DFT results

When P-doped γ-InSe (space group R3m), 3.12% P on the Se sublattice, 5.3×10²⁰ cm⁻³ (bulk, neutral dopants in a periodic supercell, site with 3 In neighbors below the layer midplane (along z), pristine r2SCAN+rVV10 lattice constants, 3m site symmetry, SOC neglected) is calculated with LAK on r2SCAN+rVV10 geometries (remark: the same calculation in HSE06 missed its lab check; another form is close in energy, and other methods may prefer it), the calculated change in the band gap on doping (between the host-like band edges) is -0.079 eV.
We ran LAK on r2SCAN geometries on InSb (F-43m) with Ge on 6.25% of the Sb sites (9.0×10²⁰ cm⁻³) (periodic array of neutral dopants, at the undoped r2SCAN+rVV10 lattice, no spin-orbit coupling) (remark: the same calculation in HSE06 missed its lab check) and found that its calculated change in the band gap on doping (between the host-like band edges) is -0.067 eV.
We ran HSE06 on r2SCAN geometries on AlSb (F-43m) with Mg on 6.25% of the Al sites (1.1×10²¹ cm⁻³) (periodic array of neutral dopants, at the undoped r2SCAN+rVV10 lattice, no spin-orbit coupling) (remark: this method missed its lab check) and found that its calculated change in the band gap on doping (between the host-like band edges) is -0.036 eV.
When Ta-doped InGaZnO4 (R3m, 11.1% of Ga sites substituted, 1.4×10²¹ cm⁻³) (crystal with separate Ga and Zn layers, neutral dopants in a periodic supercell, undoped r2SCAN lattice parameters, Cs site symmetry, without SOC) is calculated with HSE06 on r2SCAN geometries (remark: this method missed its lab check; another form is close in energy, and other methods may prefer it), the calculated change in the band gap on doping (between the host-like band edges) is -0.137 eV.